According to r2SCAN, Pd-Al divacancy in PdAl (P213) (remark: not checked against measurements; the path runs obliquely to this direction) has a ΔV_m of -0.2 Å^3, a Vineyard prefactor of 18 THz and a magnitude of the imaginary frequency at the saddle point of 2.9 THz.